Simulation summary

According to r²SCAN, layered hexagonal (held flat) GaN with Be on 6.25% of the cation sites and compensating vacancies on 2.08% of the N sites (stress-free, one quasi-random Ga45Be3N47 cell) (remark: the same calculation in HSE06 missed its lab check) has a calculated band gap (counting any defect levels) of 0.90 eV. At the rev-vdW-DF2 with spin-orbit coupling level, a 5-layer stack of WSe2 in AbA BcB CbC BcB AbA stacking (stacking written from the bottom layer up, anion sites capitalized) (remark: not checked against measurements) shows a calculated band gap of 0.93 eV. According to GGA-PBEsol, HfO2:(Nb,N) in the polar Pca2₁ phase, 3.12% cation-site Nb and 1.56% anion-site N (zero pressure, one Hf31NbO63N SQS) (remark: not checked against measurements) has a calculated band gap (counting any defect levels) of 3.22 eV. At the DD-PBE0 on r2SCAN+rVV10 geometries level, TiO2:Ca,H (rutile, 1 Ca_Ti + 2 H_i in 8 f.u.) (lowest-energy configuration found, relaxed to zero stress, space group Cm) (remark: not checked against measurements) shows a calculated band gap of 3.77 eV. According to DD-PBE0 on r2SCAN+rVV10 geometries, (La, Al) co-substituted perovskite CaTiO3 (1 La on Ca sites and 1 Al on Ti sites per 8 formula units) (SG P1, 1 SQS cell, unstressed) (remark: not checked against measurements) has a calculated band gap of 3.82 eV. According to LDA, rock salt Al0.75Sc0.25N with Be on 4.17% of the cation sites and O on 4.17% of the anion sites (stress-free, one quasi-random Al34Sc12Be2N46O2 cell) (remark: the same calculation in HSE06 missed its lab check) has a calculated band gap (counting any defect levels) of 1.73 eV. According to r2SCAN+rVV10, rock salt GaN with Mg on 8.33% of the cation sites and Zr on 8.33% of the cation sites (stress-free, one quasi-random Ga40Mg4Zr4N48 cell) (remark: the same calculation in HSE06 missed its lab check) has a calculated band gap (counting any defect levels) of 1.70 eV. At the GGA-PBEsol level, Ca2 Hf1 O4 (space group Pbca) (remark: this method missed its lab check) shows a calculated band gap of 4.37 eV. At the GGA-PBEsol level, wurtzite Al0.67Sc0.33N doped with 4.17% Y on the cation sites (zero pressure, one Al30Sc16Y2N48 SQS) (remark: the same calculation in HSE06 missed its lab check) shows a calculated band gap (counting any defect levels) of 3.17 eV. According to HSE06 on r2SCAN+rVV10 geometries, zincblende AlN with 12.5% Si and 4.17% charge-compensating vacancies on the cation sublattice (zero pressure, one Al40Si6N48 SQS) (remark: this method missed its lab check) has a calculated band gap (counting any defect levels) of 3.04 eV. According to HSE06 on r2SCAN+rVV10 geometries, monoclinic ZrO2, space group P21/c, doped with scandium (6.25% of cation sites) and containing 1.56% compensating oxygen vacancies (lattice-matched to the polar phase's (001) plane under +2% biaxial strain, own minimum-energy orientation, cation disorder from a single Zr30Sc2O63 SQS) (remark: not checked against measurements) has a calculated band gap (counting any defect levels) of 4.93 eV. At the GGA-PBEsol level, P21/c HfO2 co-doped with 3.12% La and 3.12% Al on the cation sublattice, charge-compensated by vacancies on 1.56% of O sites (zero pressure, one Hf30LaAlO63 SQS) (remark: not checked against measurements) shows a calculated band gap (counting any defect levels) of 3.46 eV. At the LDA level, polar orthorhombic ZrO2 (space group 29) with cation-site Ga at 6.25% and compensating O vacancies on 1.56% of the O sublattice ((001) growth plane, -2% biaxial strain, disorder represented by a single quasi-random Zr30Ga2O63 supercell) (remark: not checked against measurements) shows a calculated band gap (counting any defect levels) of 3.67 eV. At the GGA-PBEsol level, HfO2:Al,Si (Pbcn, cation fractions 6.25% Al and 3.12% Si, compensating V_O on 1.56% of O sites) (zero pressure, one Hf29Al2SiO63 SQS) (remark: not checked against measurements) shows a calculated band gap (counting any defect levels) of 3.95 eV. According to HSE06 on r2SCAN+rVV10 geometries, W-doped polar orthorhombic (Pca2_1) HfO2 with W on 6.25% of the cation sites and compensating vacancies on 3.12% of the cation sites (unstressed, one Hf29W2O64 SQS, uniform polarization inversion, SA-type oxygen displacement across the cation planes, Pbcm structure on the path) has a calculated band gap (at the transition state) of 3.81 eV. According to GGA-PBEsol, P21/c ZrO2 co-doped with 6.25% Gd and 3.12% Ce on the cation sublattice, charge-compensated by vacancies on 1.56% of O sites (zero pressure, one Zr29Gd2CeO63 SQS) (remark: not checked against measurements; 4f levels left out) has a calculated band gap (counting any defect levels) of 1.87 eV.